| crystal | space group | case | theory | conduction band minimum below the vacuum level [eV] |
|---|---|---|---|---|
| RbAu2PSe4 | I222 | (010) surface, 4.0 Å film | GGA-PBEsol | 3.32 |